Simulation summary

| Crystal | Space group | Method | E_f [eV per atom] |
|---|---|---|---|
| Zr2InS4 | P2/m | SG4 | -1.31 |